Calculated properties

[HSEsol] Mn6Ge2P (10-10) surface (P-62m), 5.5 Å film: computed VBM–CBM gap = 0.00 eV
[r2SCAN meta-GGA] Co2Ag2Cu, slab cut parallel to the (001) plane, about 11 Å thick (on the ordered crystal's own axes), with In for the outermost Ag: DOS within ~0.2 eV of EF = 0.700 states/eV per atom, spin polarization ratio near the Fermi energy = -51.39 %, largest atomic spin magnetic moment = 1.960 μB